{"formula": "2H delafossite cuprous chromite", "xc": "r2SCAN+U", "electron DOS effective mass [mₑ]": 3.3, "effective density of states for electrons at T = 300 K [cm^-3]": 1.5e+20, "CB1–CB2 separation within the CBM spin channel [eV]": 0.00, "hole effective mass m_h* [mₑ]": 3.3, "hole DOS effective mass [mₑ]": 9.2, "effective density of states for holes at T = 300 K [cm^-3]": 7e+20}
{"formula": "BaSrInSbO6", "sg": "F-43m", "xc": "r²SCAN", "electron DOS effective mass [mₑ]": 0.23, "effective density of states for electrons at T = 300 K [cm^-3]": 2.7e+18, "gap to the next-higher conduction band [eV]": 3.70, "hole effective mass m_h* [mₑ]": 2.0, "hole DOS effective mass [mₑ]": 6.2, "effective density of states for holes at T = 300 K [cm^-3]": 3.8e+20}
{"formula": "C₂₈H₃₄N₈O₈S₂", "sg": "P1̄", "xc": "r2SCAN+rVV10", "electron DOS effective mass [mₑ]": 7.9, "effective density of states for electrons at T = 300 K [cm^-3]": 5.6e+20, "gap to the next-higher conduction band [eV]": 1.49, "hole DOS effective mass [mₑ]": 16, "effective density of states for holes at T = 300 K [cm^-3]": 1.6e+21, "E(VB) − E(VB−1) [eV]": 0.21}
{"formula": "C2H10K4N2OPbSe4", "sg": "P-1", "xc": "r2SCAN+rVV10", "electron DOS effective mass [mₑ]": 1.5, "effective density of states for electrons at T = 300 K [cm^-3]": 4.8e+19, "gap to the next-higher conduction band [eV]": 0.21, "hole effective mass m_h* [mₑ]": 4.7, "hole DOS effective mass [mₑ]": 7.7, "effective density of states for holes at T = 300 K [cm^-3]": 5.4e+20}
{"formula": "La2NiO4", "sg": "I4/mmm", "xc": "r2SCAN+U", "electron DOS effective mass [mₑ]": 0.59, "effective density of states for electrons at T = 300 K [cm^-3]": 1.1e+19, "CB1–CB2 separation within the CBM spin channel [eV]": 1.22, "hole effective mass m_h* [mₑ]": 1.0, "hole DOS effective mass [mₑ]": 2.9, "effective density of states for holes at T = 300 K [cm^-3]": 1.3e+20}
{"formula": "C₁₆H₄₈Si₈", "sg": "P1̄", "xc": "r2SCAN+rVV10", "electron DOS effective mass [mₑ]": 9.9, "effective density of states for electrons at T = 300 K [cm^-3]": 7.8e+20, "gap to the next-higher conduction band [eV]": 0.22, "hole effective mass m_h* [mₑ]": 13, "hole DOS effective mass [mₑ]": 8.0, "effective density of states for holes at T = 300 K [cm^-3]": 5.6e+20}
{"formula": "ordered K₁.₅Na₁.₅NO₄", "sg": "Pbcn", "xc": "r²SCAN", "electron DOS effective mass [mₑ]": 0.51, "effective density of states for electrons at T = 300 K [cm^-3]": 9.2e+18, "gap to the next-higher conduction band [eV]": 0.54, "hole effective mass m_h* [mₑ]": 12, "hole DOS effective mass [mₑ]": 11, "effective density of states for holes at T = 300 K [cm^-3]": 9.2e+20}
{"formula": "Hg2PO3F", "sg": "Ibam", "xc": "r²SCAN", "electron DOS effective mass [mₑ]": 0.41, "effective density of states for electrons at T = 300 K [cm^-3]": 6.5e+18, "gap to the next-higher conduction band [eV]": 1.09, "hole effective mass m_h* [mₑ]": 0.61, "hole DOS effective mass [mₑ]": 0.65, "effective density of states for holes at T = 300 K [cm^-3]": 1.3e+19}